crystal	space group	method	remark	B/G	longitudinal sound velocity [km/s]	transverse acoustic velocity [km/s]	average sound speed v_avg [km/s]	Debye temperature [K]	minimum lattice thermal conductivity κ_min [W/m-K]
NiIrSn2	P-3m1, no. 164	r2SCAN meta-GGA	metallic, and in good metals electrons carry most of the heat	2.53	4.39	2.24	2.51	283	0.71
Ag3Hg2In3Te8	P-4, no. 81	r2SCAN+rVV10	-	3.29	3.11	1.45	1.63	150	0.32
potassium hexafluorozirconate	C2/c, no. 15	r2SCAN meta-GGA	-	2.13	4.59	2.46	2.75	337	0.90
Y4MgRuCu2	R-3m, no. 166	r2SCAN meta-GGA	metallic, and in good metals electrons carry most of the heat	2.66	4.28	2.14	2.40	255	0.61
AcH3F6	R3m	r2SCAN meta-GGA	-	5.68	4.03	1.52	1.73	214	0.68
Tl2GeTe5	P4/mbm, no. 127	r2SCAN+rVV10	-	2.11	2.45	1.32	1.47	138	0.28
LiSAF (LiSAF)	-	r2SCAN meta-GGA	-	2.07	5.62	3.05	3.40	435	1.2
cubic lead hafnate	-	r2SCAN meta-GGA	-	1.90	5.46	3.03	3.38	416	1.1
BiCoS	P213, no. 198	r2SCAN meta-GGA	-	1.43	4.74	2.85	3.16	361	0.86
YNiBN	P4/nmm	r2SCAN meta-GGA	metallic, and in good metals electrons carry most of the heat	1.71	7.38	4.23	4.70	623	1.7
Y2PtAl8	P4/mmm, no. 123	r2SCAN meta-GGA	metallic, and in good metals electrons carry most of the heat	1.35	6.24	3.81	4.21	473	1.1
ZnMo2O4	P1, no. 1	r2SCAN+U	-	3.43	5.88	2.69	3.04	396	1.2